First-principles data

Task: estimate the TASK result for As substituting for Mo in ZrMo2O8 in P-3m1 (16.7% As).
Answer: theoretical largest energy gap near the Fermi level 3.984 eV and theoretical HOMO-LUMO energy gap ΔEHL 0.000 eV

Task: estimate the PBEsol+SOC result for CeTeCl in P4/nmm.
Answer: net spin moment 0.30 μ_B/atom

Q: What does PBEsol+SOC give for a (0001) slab of Li2NiO2 (thickness ≈ 10 Å, Ag substituted for the outermost Li)?
A: The net spin moment is 0.32 μ_B/atom.

Q: What does DFT-HSE06 give for Se on the S site (SeS) in ordered Cs1.5K0.5S in P-4m2 (substitution level 1/8)?
A: The theoretical largest energy gap near the Fermi level is 2.723 eV and the theoretical HOMO-LUMO energy gap ΔEHL is 2.723 eV.

Q: What does r2SCAN+SOC give for the (110) surface of CaPt2Y in Fm-3m (film thickness 4.9 Å)?
A: The work function φ is 2.83 eV.

Q: What does DFT-PBEsol give for a neutral Al-site vacancy (VAl) (site 3 of 7) in Al7As3P3Sb in Imm2 (28 atoms per supercell, pure elements as reference) (remark: doubtful: the cell, or its vacuum, may be too small for this result)?
A: The E_form is 3.41 eV.

Q: What does MACE-MPA-0 (machine-learned potential) give for AlCaPt in P4/nmm?
A: The lowest ω_opt(Γ) (< 0 if imaginary) is 81.64 1/cm.

Q: What does DFT-r2SCAN give for a neutral Pd-site vacancy (VPd) (site 3 of 3) in Pd5Sn in Cmmm (36 atoms per supercell)?
A: The DOS within ~0.4 eV of EF is 0.664 states/eV per atom.